Compound	Space group	Case	measured	Functional	Remark	Result
AlPdSi	F4̄3m	(331) surface	-	DFT (r2SCAN)	-	surface energy 1.37 J/m2
OsRe₃V₄	Im3̄m	-	-	DFT (r2SCAN)	-	phonon-limited resistivity at 300 K along the best direction in r2SCAN 15.75 μΩ cm; ratio of the highest to the lowest resistivity by direction in r2SCAN 1.00; phonon-limited resistivity at 77 K by Ziman's formula in r2SCAN 1.49 μΩ cm; rise of the phonon-limited resistivity with temperature at 300 K in r2SCAN 0.396 % per K; Drude lifetime of the electrons at 300 K in r2SCAN 15.3 fs; plasma energy in r2SCAN 4.50 eV
MnMg₂F₆	P4₂/mnm	-	-	r²SCAN+U	-	bulk modulus 102 GPa
WTi₁₀MgO₂₄	Immm	-	-	hybrid DFT (HSE06)	-	density 4.74 g/cm³; energy above competing phases 41 meV/atom
Ag₃Co	P4/nmm	-	-	DFT (r2SCAN)	the magnetic order is undecided	largest atomic moment 2.12 μB; magnetisation 0.36 T; size of the spin polarisation at Fermi level 40 %; lead of parallel spins over the best other order 0.0 meV per magnetic atom
As₂SO₈	Cc	wavelength: 266, thickness: 1200, diameter: 40, bias: 3, gap: HSE06, bands: semilocal	-	HSE06, with r²SCAN's spin-orbit correction	-	calculated band gap in the photodiode 3.69 eV
ordered Ge₀.₅Si₀.₅As	Pm	-	-	DFT (r2SCAN)	-	calculated band gap 0.86 eV
NaGa3N3H	P3m1	temperature: 300	-	Boltzmann equation in r²SCAN	-	mean lattice thermal conductivity at 300 K by the Boltzmann equation in r2SCAN 30.98 W/(m K); lattice thermal conductivity in r2SCAN at 300 K in the worst direction 2.82 W/(m K); ratio of the lattice thermal conductivity in r2SCAN at 300 K in the best direction to that in the worst 16.0; mean width of the phonons, as a share of their frequency, in r2SCAN at 300 K 0.6 %; share of the lattice thermal conductivity that is tunnelling between modes at 300 K by the Boltzmann equation in r2SCAN 0.53 %
GaZnLa₂N₂	P4mm	-	-	DFT (r2SCAN)	-	ratio of the second-greatest to the greatest of the three principal plasma energies 1; share of sunlight that a flat surface absorbs 46 %; transmittance of daylight through a film 10 nm thick 62 %; plasmonic quality −ε1/ε2 at 633 nm 0.26; reflectance at 633 nm 51 %; contrast of the reflectance between polarisations at 633 nm 23 points
α-SeO₂	-	(401) surface	-	r²SCAN+rVV10	perhaps lowered by a distortion	surface energy 0.47 J/m2
CuCo₃Fe₈	P4/mmm	-	-	DFT (r2SCAN)	-	bulk modulus 188 GPa
IrRh₆RuV	Fmm2	-	-	DFT (r2SCAN)	-	magnetic moment 0.00 μB/atom
1T-NbTe₂	-	-	-	vdW-DF3-opt2	-	formation energy -0.42 eV/atom
α-Fe₂O₃	R3̄c	-	size of the birefringence 0.28 (haematite, at 589 nm), refractive index 3.22 (hematite, at 589 nm)	r²SCAN+U	-	calculated Kane energy of the transition across the least direct gap 0.05 eV; calculated height of the onset of absorption above the band gap 0.04 eV; birefringence at 589 nm 0.255; refractive index at 589 nm 2.87
B6Sb	R-3m	-	-	TASK	-	calculated excess of the least direct gap over the band gap in TASK 0.43 eV
WO₃	Pbcm	-	-	r²SCAN's bands fitted to HSE06's (with spin-orbit coupling)	-	band gap of the bands used, in HSE06 with spin-orbit coupling 2.60 eV
ZnCoS2	Pmc21	-	-	r²SCAN+rVV10	-	density 4.19 g/cm³; energy above competing phases 26 meV/atom; cohesive energy 3.91 eV/atom
HgCdI4	P-4m2	-	-	DFT (r2SCAN)	-	shear modulus 4 GPa; Young's modulus 11 GPa
Nb₃ScO₆	P6₃/mcm	-	-	r²SCANh	-	static dielectric constant 14.5
Pt₂Co	I4/mmm	-	-	DFT (r2SCAN)	-	magnetic moment 0.92 μB/atom
ZnSi₃ON₄	C2/m	-	-	DFT (r2SCAN)	-	magnetic moment 0.00 μB/atom
BeCdSi₂N₄	Pmn2₁	-	-	r²SCAN+rVV10	-	shear modulus 113 GPa; Young's modulus 284 GPa
ZnAl2SiAs4	I-4	-	-	r²SCAN+rVV10	-	magnetic moment 0.00 μB/atom
Ca₂Na₅N	R3̄m	-	-	r²SCAN+rVV10	-	shear modulus 7 GPa; Young's modulus 19 GPa